Simulation summary

formula	symmetry	case	functional	remark	result
WMoS3Se	-	sheet	DFT-PBEsol	-	lowest zone-centre optic mode frequency (negative when imaginary) 126.2 cm⁻¹
Zr3ReAl3Si2	P-62m	-	DFT-PBEsol	-	C33 248.2 GPa; C44 101.2 GPa; ν (Hill average) 0.252; polycrystalline longitudinal sound velocity 6.249 km s⁻¹; transverse sound velocity v_t of the polycrystalline aggregate 3.596 km s⁻¹; Debye temperature Θ_D from the average sound velocity 462.8 K
LaLuO3	P3m1	-	DFT (r2SCAN)	-	CBM effective mass 1.16 m0
Ag₂PtF₆	P-3m1	-	DFT (LDA)	-	heat of formation -1.32 eV/atom
CuCoSn₄	I422	-	WC	-	average DOS within approximately ±0.2 eV of the Fermi level 0.594 states/eV per atom
Fe7Pd2	P-3m1	-	SOGGA11	-	magnetic moment per atom 2.22 μB per atom
CuAlSiO₄	I-4	-	DFT-PBEsol	-	atomic volume 11.9 A^3/atom
SrMoSe₄	I4₁/amd	-	LAK	-	heat of formation -0.95 eV/atom
La₂Cu₂AlInGa₄	Pmm2	biaxial ε_∥ = -0.75%, (100) plane	vdW-DF-C09	-	average DOS within approximately ±0.2 eV of the Fermi level 0.284 states/eV per atom
Hf₄Ir	Ibam	-	PET-OMat-S (machine-learned potential)	-	atomic volume 21.4 A^3/atom
MnMo₅	Cmmm	-	r2SCAN+rVV10	not the ground state	average DOS within approximately ±0.2 eV of the Fermi level 0.726 states/eV per atom; spin polarization P close to the Fermi level 44.66 %; largest local magnetic moment (spin contribution) 3.257 μ_B
Mg₂Cd₂S₃Se	C2	-	WC	doubtful: it includes the strain energy of another functional's geometry	heat of formation -1.02 eV/atom